Computed values

[r²SCAN] neptunium phosphide (NpP) [Fm-3m, #225] (remark: doubtful): elastic constant C11 = 214.8 GPa, elastic constant C12 = 101.7 GPa, elastic constant C44 = -17.81 GPa
[PET-OMAD-S (machine-learned potential)] Hg8Ag [I4/mmm] (remark: doubtful: it relaxed to a cell whose proportions differ from the given one's by over 8%): formation energy = 0.03 eV/atom